Task: estimate the r²SCAN+rVV10 result for initially clean bixbyite In<sub>2</sub>O<sub>3</sub>(111) after adsorption of 3.4 HCl/nm² (1.78 nm² cell) (remark: from a provisional projection).
Answer: ⟨ICOHP⟩ of Cl–In bonds, added Cl bound to 2 In -2.97 eV and mean BO(Cl–In) by ICOBI, added Cl bonded to 2 In 0.41

Task: estimate the r²SCAN+rVV10 result for pristine InP(110) after adsorption of 8.2 HCl/nm² (1.47 nm² cell) (remark: a rebuilt layer, which a real surface needn't reach; from a provisional projection).
Answer: ⟨ICOHP⟩ of Cl–In bonds, added Cl bound to 1 In -5.48 eV and mean BO(Cl–In) by ICOBI, added Cl bonded to 1 In 0.81